First-principles data

| Compound | Symmetry | Case | Method | Lattice thermal conductivity along the a axis within a single 100 nm grain [W/m-K] | κ$_{L}$ along b in a single 100 nm grain [W/m-K] | Lattice contribution to the thermal conductivity along c within one grain of size 100 nm [W/m-K] |
|---|---|---|---|---|---|---|
| PtY$_{6}$O$_{12}$ | R-3, No. 148 | temperature: 300 K | r2SCAN | 2.9 | 2.9 | 3.3 |
| BeK$_{2}$Rb$_{2}$As$_{2}$ | R-3m, No. 166 | temperature: 300 K | r²SCAN+rVV10 | 0.93 | 0.93 | 0.87 |
| Nd2O2Te | I4/mmm | at 600 K | r2SCAN | 3.6 | 3.6 | 1.1 |
| AgCr(PO4)2 | P-1 | at 300 K | r²SCAN+U | 3.8 | 5.4 | 3.5 |
| CuLaO$_{3}$ | Pbcm, No. 57 | temperature: 300 K | r2SCAN | 4.1 | 4.2 | 6.8 |
| SbPoCl | P63mc | at 300 K | r²SCAN+rVV10 | 1.6 | 1.6 | 0.52 |
| ZrSeS | P3m1, No. 156 | temperature: 300 K | r²SCAN+rVV10 | 7.2 | 7.2 | 1.2 |
| SnMgCa | P4/nmm, No. 129 | temperature: 300 K | r2SCAN | 3.4 | 3.4 | 2.4 |
| Ho2SiO5 | P21/c | at 300 K | r2SCAN | 1.8 | 2.3 | 2.4 |
| RbNaTiO3 | C2/c | at 300 K | r2SCAN | 2.7 | 2.2 | 6.2 |
| KLaSiSe4 | P21 | at 300 K | r²SCAN+rVV10 | 0.62 | 0.66 | 0.37 |
| AgMnPdO4 | Imma | at 300 K | r²SCAN+U | 3.7 | 4.6 | 2.3 |